DFT results

r²SCAN predicts that a (010)-cut slab of In1 Ti4 (thickness ≈ 8 Å, indexed as {001} in the underlying tetragonal cell, Al substituted for the outermost In) has a magnetic moment per atom of 0.56 Bohr magnetons per atom.
PBEsol gives RhAg6Au2 in Immm an enthalpy of formation of 0.05 eV/atom.